Formula & Space group & Case & Theory & Remark & Result \\
\hline
ScInPo$_{2}$ & P$\bar{3}$m1 & - & WC & - & elastic constant C$_{13}$ 27.15 GPa; elastic constant C$_{33}$ 61.98 GPa; elastic constant C$_{44}$ 22.72 GPa; Voigt-Reuss-Hill Poisson ratio ν$_{VRH}$ 0.292; longitudinal wave velocity of the polycrystalline aggregate 2.809 km/s; S-wave velocity of the polycrystalline material 1.523 km/s \\
Sr$_{2}$SeI$_{2}$ & P$\bar{3}$m1 & - & rev-vdW-DF2 & - & elastic constant C$_{13}$ 10.24 GPa; elastic constant C$_{33}$ 23.99 GPa; elastic constant C$_{44}$ 6.78 GPa; median optical transition energy 6.238 eV; Voigt-Reuss-Hill Poisson ratio ν$_{VRH}$ 0.274 \\
RbGaAsH & P6$_{3}$mc & - & r2SCAN meta-GGA & - & elastic constant C$_{13}$ 16.97 GPa; elastic constant C$_{33}$ 53.00 GPa; elastic constant C$_{44}$ 23.69 GPa; Voigt-Reuss-Hill Poisson ratio ν$_{VRH}$ 0.220; longitudinal wave velocity of the polycrystalline aggregate 4.102 km/s; S-wave velocity of the polycrystalline material 2.457 km/s \\
Ru$_{5}$Mn$_{3}$ & I4/mmm & - & r2SCAN meta-GGA & not the ground state; doubtful & elastic constant C$_{13}$ 174.7 GPa; elastic constant C$_{33}$ 214.5 GPa; elastic constant C$_{44}$ 134.8 GPa; largest on-site spin moment 3.592 μ_B; Voigt-Reuss-Hill Poisson ratio ν$_{VRH}$ 0.317; longitudinal wave velocity of the polycrystalline aggregate 5.423 km/s \\
Fe$_{4}$CoPd$_{2}$Ni & I4/mmm & - & DFT-LDA & - & elastic constant C$_{13}$ 174.3 GPa; elastic constant C$_{33}$ 313.3 GPa; elastic constant C$_{44}$ 136.5 GPa; largest on-site spin moment 2.605 μ_B; magnetocrystalline anisotropy energy E$_{MCA}$ (positive favors an easy axis) 0.016 meV atom⁻¹; K$_{u}$ 0.222 MJ/m³ \\
W$_{2}$GaC & R3m & on the lattice of Nb2GaC & DFT (PBEsol) & - & elastic constant C$_{13}$ 96.14 GPa; elastic constant C$_{33}$ 243.2 GPa; elastic constant C$_{44}$ 74.02 GPa; Voigt-Reuss-Hill Poisson ratio ν$_{VRH}$ 0.268; longitudinal wave velocity of the polycrystalline aggregate 4.281 km/s; S-wave velocity of the polycrystalline material 2.409 km/s \\
FePdAl$_{2}$ & P4/mmm & - & DFT (PBEsol) & - & elastic constant C$_{13}$ 127.4 GPa; elastic constant C$_{33}$ 289.6 GPa; elastic constant C$_{44}$ 113.6 GPa; Voigt-Reuss-Hill Poisson ratio ν$_{VRH}$ 0.265; longitudinal wave velocity of the polycrystalline aggregate 6.708 km/s; S-wave velocity of the polycrystalline material 3.792 km/s \\
Ca$_{4}$N$_{2}$BrI & R$\bar{3}$m & - & DFT (PBEsol) & - & elastic constant C$_{13}$ 26.39 GPa; elastic constant C$_{33}$ 102.5 GPa; elastic constant C$_{44}$ 31.17 GPa; Voigt-Reuss-Hill Poisson ratio ν$_{VRH}$ 0.234; longitudinal wave velocity of the polycrystalline aggregate 5.268 km/s; S-wave velocity of the polycrystalline material 3.104 km/s \\
SrGa$_{2}$ & P6/mmm & - & r2SCAN meta-GGA & - & elastic constant C$_{13}$ 19.04 GPa; elastic constant C$_{33}$ 78.32 GPa; elastic constant C$_{44}$ 30.78 GPa; Voigt-Reuss-Hill Poisson ratio ν$_{VRH}$ 0.193; longitudinal wave velocity of the polycrystalline aggregate 4.490 km/s; S-wave velocity of the polycrystalline material 2.769 km/s \\
HgZn5S5Se & P3m1 & - & DFT (PBEsol) & - & elastic constant C$_{13}$ 45.57 GPa; elastic constant C$_{33}$ 139.7 GPa; elastic constant C$_{44}$ 23.98 GPa; Voigt-Reuss-Hill Poisson ratio ν$_{VRH}$ 0.324; longitudinal wave velocity of the polycrystalline aggregate 4.618 km/s; S-wave velocity of the polycrystalline material 2.355 km/s \\
Sc5HfMn4 & P4/mmm & - & DFT (PBEsol) & - & elastic constant C$_{13}$ 69.10 GPa; elastic constant C$_{33}$ 97.40 GPa; elastic constant C$_{44}$ 50.99 GPa; largest on-site spin moment 2.245 μ_B; Voigt-Reuss-Hill Poisson ratio ν$_{VRH}$ 0.316; longitudinal wave velocity of the polycrystalline aggregate 4.575 km/s \\
MgPd2Ag & P4/mmm & - & optB88-vdW & - & elastic constant C$_{13}$ 107.5 GPa; elastic constant C$_{33}$ 127.5 GPa; elastic constant C$_{44}$ 71.16 GPa; Voigt-Reuss-Hill Poisson ratio ν$_{VRH}$ 0.350; longitudinal wave velocity of the polycrystalline aggregate 4.301 km/s; S-wave velocity of the polycrystalline material 2.066 km/s \\
ZrFeNi$_{6}$ & P4/mmm & - & r2SCAN meta-GGA & - & elastic constant C$_{13}$ 156.6 GPa; elastic constant C$_{33}$ 277.3 GPa; elastic constant C$_{44}$ 119.5 GPa; largest on-site spin moment 3.358 μ_B; Voigt-Reuss-Hill Poisson ratio ν$_{VRH}$ 0.304; longitudinal wave velocity of the polycrystalline aggregate 5.980 km/s \\
Sr$_{4}$Sb$_{2}$O & I4mm & - & DFT (PBEsol) & - & elastic constant C$_{13}$ 26.25 GPa; elastic constant C$_{33}$ 55.27 GPa; elastic constant C$_{44}$ 24.69 GPa; Voigt-Reuss-Hill Poisson ratio ν$_{VRH}$ 0.236; longitudinal wave velocity of the polycrystalline aggregate 4.022 km/s; S-wave velocity of the polycrystalline material 2.364 km/s \\
HfSSe & P6$_{3}$mc & - & r2SCAN+rVV10 & - & elastic constant C$_{13}$ 8.67 GPa; elastic constant C$_{33}$ 35.31 GPa; elastic constant C$_{44}$ 7.46 GPa; Voigt-Reuss-Hill Poisson ratio ν$_{VRH}$ 0.240 \\
Fe$_{7}$Pt$_{3}$PdNi$_{3}$ & P4mm & on the lattice of Fe7Co3PdNi3 & r2SCAN meta-GGA & doubtful: it relaxed to a cell whose proportions differ from the given one's by over 8% & elastic constant C$_{13}$ 292.7 GPa; elastic constant C$_{33}$ 331.2 GPa; elastic constant C$_{44}$ 130.5 GPa; largest on-site spin moment 3.199 μ_B; Voigt-Reuss-Hill Poisson ratio ν$_{VRH}$ 0.404; longitudinal wave velocity of the polycrystalline aggregate 5.368 km/s \\
Fe2AgAl3 & P4/mmm & - & DFT (PBEsol) & - & elastic constant C$_{13}$ 117.9 GPa; elastic constant C$_{33}$ 166.1 GPa; elastic constant C$_{44}$ 89.92 GPa; largest on-site spin moment 0.421 μ_B; Voigt-Reuss-Hill Poisson ratio ν$_{VRH}$ 0.289; longitudinal wave velocity of the polycrystalline aggregate 6.207 km/s \\
InGaB$_{2}$N$_{4}$ & P3m1 & - & DFT-LDA & - & elastic constant C$_{13}$ 118.1 GPa; elastic constant C$_{33}$ 672.8 GPa; elastic constant C$_{44}$ 78.51 GPa; Voigt-Reuss-Hill Poisson ratio ν$_{VRH}$ 0.344; Vickers hardness H$_{V}$ from an empirical formula 12.05 GPa; longitudinal wave velocity of the polycrystalline aggregate 7.515 km/s \\
MgAg$_{2}$ZrSe$_{4}$ & I$\bar{4}$ & - & HSE12s & - & elastic constant C$_{13}$ 41.19 GPa; elastic constant C$_{33}$ 55.52 GPa; elastic constant C$_{44}$ 14.10 GPa; Voigt-Reuss-Hill Poisson ratio ν$_{VRH}$ 0.389; longitudinal wave velocity of the polycrystalline aggregate 3.527 km/s; S-wave velocity of the polycrystalline material 1.502 km/s \\
Ga$_{2}$AlAs$_{2}$P & P3m1 & - & DFT (PBEsol) & - & elastic constant C$_{13}$ 33.89 GPa; elastic constant C$_{33}$ 163.7 GPa; elastic constant C$_{44}$ 35.07 GPa; Voigt-Reuss-Hill Poisson ratio ν$_{VRH}$ 0.257; Vickers hardness H$_{V}$ from an empirical formula 6.591 GPa; longitudinal wave velocity of the polycrystalline aggregate 5.511 km/s \\
AlB$_{4}$N$_{5}$ & I$\bar{4}$ & - & DFT (PBEsol) & - & elastic constant C$_{13}$ 198.8 GPa; elastic constant C$_{33}$ 615.7 GPa; elastic constant C$_{44}$ 328.9 GPa; Voigt-Reuss-Hill Poisson ratio ν$_{VRH}$ 0.182; Vickers hardness H$_{V}$ from an empirical formula 40.56 GPa; longitudinal wave velocity of the polycrystalline aggregate 14.08 km/s \\
ordered Hg$_{0.25}$Zn$_{0.75}$Te & I$\bar{4}$2m & - & DFT (PBEsol) & - & elastic constant C$_{13}$ 39.25 GPa; elastic constant C$_{33}$ 66.09 GPa; elastic constant C$_{44}$ 28.60 GPa; Voigt-Reuss-Hill Poisson ratio ν$_{VRH}$ 0.309; longitudinal wave velocity of the polycrystalline aggregate 3.456 km/s; S-wave velocity of the polycrystalline material 1.817 km/s \\
TeAsI & P3m1 & - & r2SCAN+D3(BJ) & - & elastic constant C$_{13}$ 10.68 GPa; elastic constant C$_{33}$ 28.78 GPa; elastic constant C$_{44}$ 10.30 GPa; Voigt-Reuss-Hill Poisson ratio ν$_{VRH}$ 0.241 \\
Sn$_{2}$SBr$_{2}$ & R$\bar{3}$m & - & r2SCAN+rVV10 & - & elastic constant C$_{13}$ 15.60 GPa; elastic constant C$_{33}$ 29.42 GPa; elastic constant C$_{44}$ 10.49 GPa; Voigt-Reuss-Hill Poisson ratio ν$_{VRH}$ 0.290 \\
K$_{2}$CdSnCl$_{6}$ & R3 & - & r2SCAN meta-GGA & - & elastic constant C$_{13}$ 23.33 GPa; elastic constant C$_{33}$ 27.36 GPa; elastic constant C$_{44}$ 9.95 GPa; Voigt-Reuss-Hill Poisson ratio ν$_{VRH}$ 0.371; longitudinal wave velocity of the polycrystalline aggregate 3.641 km/s; S-wave velocity of the polycrystalline material 1.651 km/s \\
TiCo$_{4}$Ge$_{3}$ & I4/mmm & - & DFT (PBEsol) & - & elastic constant C$_{13}$ 163.1 GPa; elastic constant C$_{33}$ 218.5 GPa; elastic constant C$_{44}$ 41.41 GPa; largest on-site spin moment 0.695 μ_B; Voigt-Reuss-Hill Poisson ratio ν$_{VRH}$ 0.420; longitudinal wave velocity of the polycrystalline aggregate 5.050 km/s \\
FeCo$_{7}$ & P$\bar{6}$m2 & - & DFT (PBEsol) & - & elastic constant C$_{13}$ 125.3 GPa; elastic constant C$_{33}$ 432.8 GPa; elastic constant C$_{44}$ 95.42 GPa; largest on-site spin moment 2.391 μ_B; Voigt-Reuss-Hill Poisson ratio ν$_{VRH}$ 0.305; longitudinal wave velocity of the polycrystalline aggregate 6.356 km/s \\
Y$_{3}$Co$_{2}$Zn & P4/mmm & - & r2SCAN meta-GGA & - & elastic constant C$_{13}$ 49.00 GPa; elastic constant C$_{33}$ 99.15 GPa; elastic constant C$_{44}$ 42.77 GPa; largest on-site spin moment 1.467 μ_B; Voigt-Reuss-Hill Poisson ratio ν$_{VRH}$ 0.261; longitudinal wave velocity of the polycrystalline aggregate 4.477 km/s \\
HfS & P63/mmc & - & HSE06 hybrid DFT & - & elastic constant C$_{13}$ 94.45 GPa; elastic constant C$_{33}$ 320.2 GPa; elastic constant C$_{44}$ 171.5 GPa; Voigt-Reuss-Hill Poisson ratio ν$_{VRH}$ 0.215; longitudinal wave velocity of the polycrystalline aggregate 5.474 km/s; S-wave velocity of the polycrystalline material 3.296 km/s \\
TaTi$_{3}$O$_{8}$ & R$\bar{3}$ & - & DFT (PBEsol) & - & elastic constant C$_{13}$ 210.7 GPa; elastic constant C$_{33}$ 300.8 GPa; elastic constant C$_{44}$ 99.51 GPa; largest on-site spin moment 0.165 μ_B; Voigt-Reuss-Hill Poisson ratio ν$_{VRH}$ 0.348; longitudinal wave velocity of the polycrystalline aggregate 7.623 km/s \\
Zr$_{4}$VC$_{4}$ & I4/m & - & r2SCAN meta-GGA & - & elastic constant C$_{13}$ 83.24 GPa; elastic constant C$_{33}$ 422.3 GPa; elastic constant C$_{44}$ 121.7 GPa; largest on-site spin moment 0.959 μ_B; Voigt-Reuss-Hill Poisson ratio ν$_{VRH}$ 0.203; longitudinal wave velocity of the polycrystalline aggregate 7.634 km/s \\
Bi$_{2}$Se$_{3}$ & P$\bar{3}$m1 & - & rev-vdW-DF2 & - & elastic constant C$_{13}$ 17.69 GPa; elastic constant C$_{33}$ 36.71 GPa; elastic constant C$_{44}$ 8.54 GPa; Voigt-Reuss-Hill Poisson ratio ν$_{VRH}$ 0.302 \\